With r2SCAN, we obtain for KCdBiCl₆ (P312) a calculated electronic band gap of 4.43 eV.
Calculations on a nanosheet of HfZrTiS₆ (Cm) (layer count 1) with HSE12s yield a calculated electronic band gap of 1.56 eV.
Calculations on Ti₂Al₅(100) surface (C2/m) (d_slab = 11.3 Å) with HSE06 yield a calculated electronic band gap of 0.00 eV.
With HSE06, we obtain for Ni2AgIn2 (P-3m1) a calculated electronic band gap of 0.00 eV.
Calculations on YHf₂Rh₃(101) surface (P4/mmm) (d_slab = 9.2 Å) with HSE06 yield a calculated electronic band gap of 0.00 eV.
With HSE06, we obtain for a (110) film of Sr2PdCuAs4 (about 8 Å thick (on the ordered crystal's own axes)) a calculated electronic band gap of 0.00 eV.
With r2SCAN, we obtain for Co₄InO₈(001) surface (F-43m) (d_slab = 4.1 Å) (remark: doubtful: the gap is so narrow that the bands may be crossed or inverted) a calculated electronic band gap of 0.12 eV.
Calculations on the (010) surface of RhAsS (Pca21) (17.3 Å film) with PBEsol+DMFT yield a calculated electronic band gap of 0.42 eV. Experimentally, bulk RhAsS (phase not stated) has a band gap of 1.2 eV.
Calculations on the (001) surface of Ag4Cu3 (C2/m) (15.1 Å film) with HISS yield a calculated electronic band gap of 0.00 eV.
With PBEsol, we obtain for MnCoGe(10-10) surface (P6₃/mmc) (d_slab = 7.0 Å) a calculated electronic band gap of 0.00 eV.
Calculations on Zr₅Zn(110) surface (P4/mmm) (d_slab = 8.9 Å) with HSE06 yield a calculated electronic band gap of 0.00 eV.
With HSEsol, we obtain for Ni4Pd (Immm) a calculated electronic band gap of 0.00 eV.
With HSE06, we obtain for a (010)-oriented film of MgSiPAs (~8 Å thick ({110} of the parent tetragonal lattice)) a calculated electronic band gap of 1.56 eV.
Calculations on the (001) surface of YNiIn2 (Cmcm) (3.6 Å film) with HSE06 yield a calculated electronic band gap of 0.00 eV.
With PBEsol, we obtain for Sn₅Pb₃S₂Se₂Te₄ (I4mm) a calculated electronic band gap of 0.00 eV.
Calculations on Ti₅MoCu₂ (I4/mmm) with HSE06 yield a calculated electronic band gap of 0.00 eV.
Calculations on ScZn₂ (P6/mmm) with HSE06 yield a calculated electronic band gap of 0.00 eV.
Calculations on Hf₄BiAsP₂(11-20) surface (P-6m2) (d_slab = 7.5 Å) with HISS yield a calculated electronic band gap of 0.00 eV.
Calculations on MgCuP (F-43m) with TASK yield a calculated electronic band gap of 1.50 eV.
With HISS, we obtain for Ti₂GeO₆ (P4₂/mnm) a calculated electronic band gap of 3.81 eV.
With HSE12s+SOC, we obtain for Ti₃Zn₂Ga (Cmmm) a calculated electronic band gap of 0.00 eV.
With HSEsol, we obtain for Ga₃Al₂SbN₃As₃(10-10) surface (P31m) (d_slab = 15.4 Å) (remark: doubtful: the cells may differ in a second way, such as a distortion that only some of them made, so their differences needn't come from the stated change) a calculated electronic band gap of 0.64 eV.
Calculations on BaTiV₂O₈ (C2/m) with HISS+SOC yield a calculated electronic band gap of 4.55 eV.
Calculations on Sc₄Cu₅Ag (Amm2) with PBEsol yield a calculated electronic band gap of 0.00 eV.